{"compound": "Si-substituted Pca2₁ HfO₂, 6.25% of cation sites", "system": "(001) film, 0% biaxial strain, Hf₃₀Si₂O₆₄ SQS cell, homogeneous polarization switching via the tetragonal phase", "method": "LDA", "remark": "not checked against measurements; the tetragonal structure is distorted", "polarisation switching barrier [meV per formula unit]": 43.9, "energy of the switched state referenced to the as-built state, dopants staying on the same sites [meV per formula unit]": 16.4, "c-axis spontaneous polarization, half the polarization change on switching [μC cm⁻²]": 46.1}
{"compound": "polar orthorhombic (Pca21) Hf₀.₅Zr₀.₅O₂ with Sc on 6.25% of the cation sites and compensating vacancies on 1.56% of the O sites", "system": "(001) epitaxial film, biaxial strain of 0%, alloy modelled by one Hf₁₅Zr₁₅Sc₂O₆₃ SQS, spatially uniform switching where the spacer layers turn polar and the polar layers turn into spacers", "method": "LDA", "remark": "not checked against measurements", "polarisation switching barrier [meV per formula unit]": 50.5, "energy of the switched state referenced to the as-built state, dopants staying on the same sites [meV per formula unit]": 14.4, "c-axis spontaneous polarization, half the polarization change on switching [μC cm⁻²]": 52.5}
{"compound": "polar orthorhombic (Pca21) Hf₀.₅Zr₀.₅O₂ with Co on 6.25% of the cation sites and compensating vacancies on 3.12% of the O sites", "system": "zero external stress, single Hf₁₅Zr₁₅Co₂O₆₂ SQS cell, lowest-lying free (unconstrained) switching path found, 32-f.u. cell", "method": "PBEsol", "remark": "not checked against measurements", "polarisation switching barrier [meV per formula unit]": 26.1}
{"compound": "polar orthorhombic (Pca21) Hf₀.₅Zr₀.₅O₂ with Be on 3.12% of the cation sites and compensating vacancies on 1.56% of the O sites", "system": "zero external stress, single Zr₁₆Hf₁₅BeO₆₃ SQS cell, lowest-lying free (unconstrained) switching path found, 32-f.u. cell", "method": "r²SCAN+rVV10", "remark": "not checked against measurements", "polarisation switching barrier [meV per formula unit]": 29.6}
{"compound": "La/Nb co-substituted Pca2₁ ZrO₂ (La on 12.5% of cation sites, Nb on 12.5% of cation sites)", "system": "fully relaxed, one Zr₂₄La₄Nb₄O₆₄ SQS, uniform switching through the tetragonal P4_2/nmc structure", "method": "PBEsol", "remark": "not checked against measurements; the polar phase is strongly distorted", "polarisation switching barrier [meV per formula unit]": 13.2, "energy of the switched state referenced to the as-built state, dopants staying on the same sites [meV per formula unit]": -3.0, "c-axis spontaneous polarization, half the polarization change on switching [μC cm⁻²]": 39.5}
{"compound": "Lu/Ta co-substituted Pca2₁ HfO₂ (Lu on 12.5% of cation sites, Ta on 12.5% of cation sites)", "system": "fully relaxed, one Hf₂₄Lu₄Ta₄O₆₄ SQS, uniform switching through the tetragonal P4_2/nmc structure", "method": "PBEsol", "remark": "not checked against measurements", "polarisation switching barrier [meV per formula unit]": 66.2, "energy of the switched state referenced to the as-built state, dopants staying on the same sites [meV per formula unit]": -1.3, "c-axis spontaneous polarization, half the polarization change on switching [μC cm⁻²]": 54.3}
{"compound": "polar orthorhombic (Pca21) Hf₀.₅Zr₀.₅O₂ with La on 6.25% of the cation sites and compensating vacancies on 1.56% of the O sites", "system": "(001) epitaxial film, biaxial strain of 0%, alloy modelled by one Hf₁₅Zr₁₅La₂O₆₃ SQS, spatially uniform switching where the spacer layers turn polar and the polar layers turn into spacers", "method": "r²SCAN+rVV10", "remark": "not checked against measurements; the band's highest image may be no saddle", "polarisation switching barrier [meV per formula unit]": 54.7}
{"compound": "polar orthorhombic (Pca21) HfO2 with Ca on 3.12% of the cation sites and compensating vacancies on 1.56% of the O sites", "system": "(001) film at +1% biaxial strain, one quasi-random Hf31CaO63 cell, lowest unconstrained path found for polarization reversal in 32 formula units", "method": "LDA", "remark": "not checked against measurements; the path passes a structure below both polar states", "polarisation switching barrier [meV per formula unit]": 34.1}
{"compound": "wurtzite AlN with 25% Mg and 12.5% Ta on the cation sublattice", "system": "(0001) film, -2% biaxial strain, one Al₃₀Mg₁₂Ta₆N₄₈ SQS, lowest-barrier unconstrained switching path found, 48 f.u.", "method": "r2SCAN", "remark": "not checked against measurements", "polarisation switching barrier [meV per formula unit]": 61.3}
{"compound": "wz-Al₀.₇₅Sc₀.₂₅N with a cation-site Lu concentration of 2.08%", "system": "stress-free, single Al₃₅Sc₁₂LuN₄₈ special quasirandom structure, collective polarization reversal through the hexagonal-BN-like intermediate", "method": "PBEsol", "remark": "not checked against measurements", "polarisation switching barrier [meV per formula unit]": 86.4, "energy of the switched state referenced to the as-built state, dopants staying on the same sites [meV per formula unit]": 6.5, "c-axis spontaneous polarization, half the polarization change on switching [μC cm⁻²]": 114.7}
{"compound": "Sn-substituted Pca2₁ HfO₂, 3.12% of cation sites", "system": "unstressed, one Hf₃₁SnO₆₄ SQS, uniform polarization inversion, SA-type oxygen displacement across the cation planes, Pbcm structure on the path", "method": "PBEsol", "remark": "not checked against measurements", "polarisation switching barrier [meV per formula unit]": 169.7, "energy of the switched state referenced to the as-built state, dopants staying on the same sites [meV per formula unit]": 0.1, "c-axis spontaneous polarization, half the polarization change on switching [μC cm⁻²]": 68.4}
{"compound": "polar orthorhombic (Pca21) ZrO₂ with Sc on 6.25% of the cation sites and compensating vacancies on 1.56% of the O sites", "system": "+2% biaxially strained (001) film, disorder represented by a single Zr₃₀Sc₂O₆₃ SQS, concerted polarization flip via Pbcm as the oxygens pass between cations from one side of their plane to the other", "method": "r2SCAN", "remark": "not checked against measurements", "polarisation switching barrier [meV per formula unit]": 155.8, "energy of the switched state referenced to the as-built state, dopants staying on the same sites [meV per formula unit]": 1.9, "c-axis spontaneous polarization, half the polarization change on switching [μC cm⁻²]": 71.5}
{"compound": "Ca/Mo co-substituted Pca2₁ ZrO₂ (Ca on 3.12% of cation sites, Mo on 3.12% of cation sites)", "system": "fully relaxed, one Zr₃₀CaMoO₆₄ SQS, uniform switching through the tetragonal P4_2/nmc structure", "method": "r²SCAN+rVV10", "remark": "not checked against measurements", "polarisation switching barrier [meV per formula unit]": 28.1, "energy of the switched state referenced to the as-built state, dopants staying on the same sites [meV per formula unit]": -4.3, "c-axis spontaneous polarization, half the polarization change on switching [μC cm⁻²]": 52.6}
{"compound": "polar orthorhombic (Pca21) Hf₀.₅Zr₀.₅O₂ with Y on 6.25% of the cation sites and compensating vacancies on 1.56% of the O sites", "system": "+1% biaxially strained (001) film, disorder represented by a single Hf₁₅Zr₁₅Y₂O₆₃ SQS, concerted polarization flip via Pbcm as the oxygens pass between cations from one side of their plane to the other", "method": "PBEsol", "remark": "not checked against measurements", "polarisation switching barrier [meV per formula unit]": 152.8, "energy of the switched state referenced to the as-built state, dopants staying on the same sites [meV per formula unit]": 3.6, "c-axis spontaneous polarization, half the polarization change on switching [μC cm⁻²]": 67.3}
{"compound": "V,N-codoped polar orthorhombic Hf₀.₅Zr₀.₅O₂ (Pca2₁) with V on 12.5% of cation sites and N on 6.25% of anion sites", "system": "fully relaxed, one Hf₁₄Zr₁₄V₄O₆₀N₄ SQS, uniform switching through the tetragonal P4_2/nmc structure", "method": "r²SCAN+rVV10", "remark": "not checked against measurements; the tetragonal structure is distorted", "polarisation switching barrier [meV per formula unit]": 70.4, "energy of the switched state referenced to the as-built state, dopants staying on the same sites [meV per formula unit]": 34.8, "c-axis spontaneous polarization, half the polarization change on switching [μC cm⁻²]": 37.6}
{"compound": "Gd,F-codoped polar orthorhombic ZrO₂ (Pca2₁) with Gd on 3.12% of cation sites and F on 1.56% of anion sites", "system": "zero stress, single Zr₃₁GdO₆₃F SQS cell, homogeneous polarization switching with polar and spacer layers interchanged", "method": "r2SCAN", "remark": "not checked against measurements", "polarisation switching barrier [meV per formula unit]": 45.7, "energy of the switched state referenced to the as-built state, dopants staying on the same sites [meV per formula unit]": 15.1, "c-axis spontaneous polarization, half the polarization change on switching [μC cm⁻²]": 50.0}
{"compound": "wz-GaN with a cation-site Y concentration of 33.3%", "system": "film orientation (0001), biaxial strain +3%, one Ga₃₂Y₁₆N₄₈ SQS, switching path: uniform, via layered hexagonal", "method": "HSE06 on r²SCAN+rVV10 geometries", "remark": "not checked against measurements", "polarisation switching barrier [meV per formula unit]": 225.8}
{"compound": "polar orthorhombic (Pca21) Hf0.5Zr0.5O2 with Ni on 9.38% of the cation sites and compensating vacancies on 4.69% of the O sites", "system": "stress-free, one quasi-random Zr15Hf14Ni3O61 cell, lowest unconstrained path found for polarization reversal in 32 formula units", "method": "r²SCAN+rVV10", "remark": "not checked against measurements", "polarisation switching barrier [meV per formula unit]": 49.7}
{"compound": "polar orthorhombic (Pca2_1) ZrO₂, La on 6.25% of cation sites, Ce on 3.12% of cation sites, compensating O vacancies on 1.56% of O sites", "system": "zero stress, single Zr₂₉La₂CeO₆₃ SQS cell, homogeneous polarization switching with polar and spacer layers interchanged", "method": "HSE06 on r²SCAN+rVV10 geometries", "remark": "not checked against measurements", "polarisation switching barrier [meV per formula unit]": 30.8}
{"compound": "In/Ta co-substituted Pca2₁ HfO₂ (In on 6.25% of cation sites, Ta on 6.25% of cation sites)", "system": "zero stress, single Hf₂₈In₂Ta₂O₆₄ SQS cell, homogeneous polarization switching with polar and spacer layers interchanged", "method": "r2SCAN", "remark": "not checked against measurements", "polarisation switching barrier [meV per formula unit]": 51.8, "energy of the switched state referenced to the as-built state, dopants staying on the same sites [meV per formula unit]": 1.1, "c-axis spontaneous polarization, half the polarization change on switching [μC cm⁻²]": 51.7}
{"compound": "wz-AlN with a cation-site Y concentration of 25%", "system": "zero external stress, single Al₃₆Y₁₂N₄₈ SQS cell, lowest-lying free (unconstrained) switching path found, 48-f.u. cell", "method": "LDA", "remark": "not checked against measurements", "polarisation switching barrier [meV per formula unit]": 62.9}
{"compound": "wz-Al₀.₇₅Sc₀.₂₅N with a cation-site B concentration of 8.33%", "system": "film orientation (0001), biaxial strain 0%, one Al₃₂Sc₁₂B₄N₄₈ SQS, switching path: uniform, via layered hexagonal", "method": "HSE06 on r²SCAN+rVV10 geometries", "remark": "not checked against measurements", "polarisation switching barrier [meV per formula unit]": 206.4}
{"compound": "Hf₀.₅Zr₀.₅O₂ in the polar orthorhombic Pca2_1 phase", "system": "(111) film, +1% biaxial strain, Hf₁₆Zr₁₆O₆₄ SQS cell, homogeneous polarization switching via the tetragonal phase", "method": "PBEsol", "remark": "not checked against measurements", "polarisation switching barrier [meV per formula unit]": 55.0, "c-axis spontaneous polarization, half the polarization change on switching [μC cm⁻²]": 52.1}
{"compound": "wurtzite AlN with Mg on 25% of the cation sites and Ti on 25% of the cation sites", "system": "stress-free, one quasi-random Al24Mg12Ti12N48 cell, uniform polarization reversal through the layered hexagonal structure", "method": "r2SCAN", "remark": "not checked against measurements; probably an upper bound", "polarisation switching barrier [meV per formula unit]": 50.4}